Simulation summary

Q: What does DFT-r2SCAN give for HfIrSn [P-62m]?
A: The density of states within about 0.2 eV of the Fermi level is 0.190 states/eV per atom.

Q: What does r2SCAN+SOC give for Cu7Ag2 [P-31m, No. 162] (+3% shear strain between [0001] and [1-100]) (remark: doubtful)?
A: The density of states within about 0.2 eV of the Fermi level is 0.254 states/eV per atom.

Task: estimate the r2SCAN+rVV10 result for ZrWS4 [P2/m, No. 10].
Answer: density of states within about 0.2 eV of the Fermi level 0.543 states/eV per atom

Q: What does vdW-DF3-opt1 give for LaPtAlO6 [P312]?
A: The density of states within about 0.2 eV of the Fermi level is 0.888 states/eV per atom.

Q: What does DFT-r2SCAN give for Pd7PbP2 [I4/mmm, No. 139] (+1.2% biaxial strain in the (001) plane) (remark: doubtful)?
A: The density of states within about 0.2 eV of the Fermi level is 0.431 states/eV per atom.

Q: What does DFT (LDA) give for A15 Cr3Pt?
A: The density of states within about 0.2 eV of the Fermi level is 1.348 states/eV per atom.

Task: estimate the DFT-PBEsol result for BaScB2O6 [R-3] (+2% uniaxial strain along [1-100], other dimensions held).
Answer: density of states within about 0.2 eV of the Fermi level 0.553 states/eV per atom, energy relative to the unstrained cell 2.491 meV/atom and uniaxial stress, positive in tension 3.538 GPa

Task: estimate the DFT-r2SCAN result for LaB4C4 [P-6m2] (+2.4% biaxial strain in the (0001) plane, other dimensions held).
Answer: density of states within about 0.2 eV of the Fermi level 0.432 states/eV per atom, energy relative to the unstrained cell 24.09 meV/atom and mean in-plane stress, positive in tension 11.76 GPa